First-principles data

osmium(0001)/platinum silicide (111) interface; r2SCAN+rVV10; interfacial spacing d 2.12 Å
palladium(001)/corundum-structured alumina(0001) interface; r2SCAN+rVV10; interfacial spacing d 1.91 Å
gold(001)/rutile-structured titanium dioxide (100) interface; r2SCAN+rVV10; interfacial spacing d 2.52 Å
bismuth(0001)/strontium molybdate (001) interface; r2SCAN+rVV10; interfacial spacing d 2.79 Å
Al(111) on Zr-ended SrZrO3(101) (orthorhombic perovskite structure); r2SCAN+rVV10; interfacial spacing d 2.30 Å
titanium nitride (001)/α-silicon nitride-structured silicon nitride (10−10) interface; r2SCAN+rVV10; interfacial spacing d 1.78 Å
barium(110)/diamond-structured carbon(111) interface; r2SCAN+rVV10; interfacial spacing d 2.14 Å
gold(111)/zirconium monosilicide (210) interface; r2SCAN+rVV10; interfacial spacing d 1.89 Å
niobium(110)/β-gallia-structured gallium oxide (100) interface; r2SCAN+rVV10; interfacial spacing d 1.18 Å
Pt3Sn(111)/zirconium silicate (100) interface; r2SCAN+rVV10; interfacial spacing d 2.00 Å
bismuth(0001)/lanthanum scandate (100) interface; r2SCAN+rVV10; interfacial spacing d 2.59 Å
tantalum(110)/magnesium fluoride (110) interface; r2SCAN+rVV10; interfacial spacing d 2.19 Å
rhodium(111)/tantalum pentoxide (110) interface; r2SCAN+rVV10; interfacial spacing d 2.09 Å
titanium nitride (001)/yttrium fluoride (111) interface; r2SCAN+rVV10; interfacial spacing d 1.97 Å
chromium(110)/hafnium silicate (101) interface; r2SCAN+rVV10; interfacial spacing d 2.00 Å
iron(110)/α-silicon nitride-structured silicon nitride (10−10) interface; r2SCAN+rVV10; interfacial spacing d 1.77 Å
nickel(111)/Al-terminated Ti2AlC(0001) interface; r2SCAN+rVV10; interfacial spacing d 1.94 Å
cadmium(0001)/aluminum fluoride (10−10) interface; r2SCAN+rVV10; interfacial spacing d 2.70 Å
CuPd(110)/lanthanum aluminate (10−10) interface; r2SCAN+rVV10; interfacial spacing d 1.30 Å
Zr(0001) on Li2SiO3(100) (lithium metasilicate structure); r2SCAN+rVV10; interfacial spacing d 2.19 Å
molybdenum(110)/TiAl-terminated Ti3AlN(001) interface; r2SCAN+rVV10; interfacial spacing d 2.21 Å
titanium(0001)/K-terminated potassium magnesium fluoride (001) interface; r2SCAN+rVV10 (remark: the interface didn't stay intact); interfacial spacing d 2.50 Å
tin(100)/magnesium tungstate (010) interface; r2SCAN+rVV10; interfacial spacing d 2.94 Å
aluminum(111)/cobalt monosilicide (110) interface; r2SCAN+rVV10; interfacial spacing d 1.34 Å
copper(001)/calcium tungstate (112) interface; r2SCAN+rVV10; interfacial spacing d 1.49 Å
lead(001)/lanthanum aluminate (11−20) interface; r2SCAN+rVV10; interfacial spacing d 2.43 Å
rhodium(111)/dinickel silicide (210) interface; r2SCAN+rVV10; interfacial spacing d 1.76 Å
V(110) on ZrO2(001) (baddeleyite structure); r2SCAN+rVV10; interfacial spacing d 1.23 Å
nickel monoaluminide (110)/baddeleyite-structured zirconia(111) interface; r2SCAN+rVV10; interfacial spacing d 1.67 Å
Mo(110) on CaO(110) (rock salt structure); r2SCAN+rVV10; interfacial spacing d 2.27 Å
aluminum(001)/nickel disilicide (110) interface; r2SCAN+rVV10; interfacial spacing d 2.09 Å
titanium aluminide (101)/lanthanum aluminate (11−20) interface; r2SCAN+rVV10; interfacial spacing d 1.40 Å